## CuFeO₃ (R-3)
r²SCAN+U results
elastic shear modulus: 91 GPa
Young's modulus of elasticity: 239 GPa

## Mo₃BN₅ (P-1)
r²SCAN results
atomic volume: 11.6 Å^3/atom

## Cu2Ge2Te3 (R3)
r²SCAN+rVV10 results
formation energy from the elements: -0.06 eV atom⁻¹

## AgGaSnO₂ (P1), non-spin-polarized
r²SCAN+rVV10 results
formation energy from the elements: -1.29 eV atom⁻¹

## Zr5B4 (P-6m2)
r²SCAN results
atomic volume: 14.6 Å^3/atom

## Ir₂Si₃Te₃ (R-3)
r²SCAN+rVV10 results
formation energy from the elements: -0.43 eV atom⁻¹

## TiRuS₃ (Pc)
r²SCAN+rVV10 results
magnetization M: 0.00 μB per atom

## Ag₂AlO(BO₃) (P2₁/c)
r²SCAN results
formation energy from the elements: -1.87 eV atom⁻¹

## Cu₂O(SO₄) (Fddd)
r²SCAN+U results
bulk modulus: 118 GPa

## MnCoGe2 (P21/m)
r²SCAN results
remark: the magnetic order is undecided
magnetization M: 1.03 μB per atom

## Pb₅(PO₄)₂(P₂O₇) (R-3m)
r²SCANh results
computed energy gap: 4.53 eV

## MnMoN (P4/nmm)
r²SCAN results
crystallographic density Dx: 8.17 g/cm3
energy relative to competing phases: 161 meV per atom
atomisation energy per atom: 4.85 eV atom⁻¹
electronic density of states at the Fermi level N(EF): 0.48 per eV per atom